Computed values

PBEsol gives ScInSiGeO7 [P1] (-1.2% biaxial strain in the (001) plane) a volume of 12.1 Å3/atom.

PBE predicts that Lu4Se3S [Pm-3m, cubic] has an E_form of -1.58 eV/atom.

r²SCAN gives zinc blende SiGe [F-43m, cubic] a Hill shear modulus of 62.83 GPa, a VRH Young's modulus of 151.2 GPa, a C11 of 148.0 GPa, a C12 of 53.23 GPa and a C44 of 75.88 GPa.

HSE03 predicts that LiMnSnO4 [Pmc21, orthorhombic] (ferromagnetic) has a calculated electronic band gap of 2.16 eV.

HSE06 gives an ultrathin sheet of ZrTiAs2Br2 (remark: doubtful: this k-mesh is coarse for a metal) a vacuum work function of 4.88 eV.

HSE06@PBE gives MgCdZnO3 [Cm, monoclinic] (+1.5% (001) biaxial strain) a calculated smallest direct gap of 2.302 eV.

PBE gives H2CdGeO4 [Pm, monoclinic] a hole effective mass mh* harmonically averaged over directions of 1.528 m₀.

PBE gives Heusler LiAg2Sn [Fm-3m] a lowest ω_opt(Γ) (< 0 if imaginary) of 81.47 cm⁻¹.

PBEsol gives Si5GeN8 [Pm] (+1.5% uniaxial strain along [100]) a lattice parameter a of 7.812 Å, a lattice constant b of 2.943 Å, a cell length c of 7.720 Å, a crystallographic density Dx of 3.523 g/cc, an average distance from each atom to its closest neighbor of 1.750 Å and a minimum distance from N to its nearest neighbors of 1.723 Å.

PBEsol gives α-WC a lowest ω_opt(Γ) (< 0 if imaginary) of 590.3 cm⁻¹.

PBE predicts that permingeatite (Cu3SbSe4) (+3% (001) biaxial strain) has a near-Fermi-level density of states (DOS, window half-width ≈ 0.2 eV) of 0.474 states/eV per atom, a strain energy of 6.787 meV atom⁻¹ and a mean in-plane stress σ∥ (positive = tensile) of 1.446 GPa.

PBEsol gives Sc2GaAlO6 [Cm] (-1.5% uniaxial strain along [100]) a lattice parameter a of 11.59 Å, a lattice constant b of 3.058 Å, a cell length c of 6.389 Å, a crystallographic density Dx of 4.319 g/cc, an average distance from each atom to its closest neighbor of 1.921 Å and a minimum distance from Al to its nearest neighbors of 1.894 Å.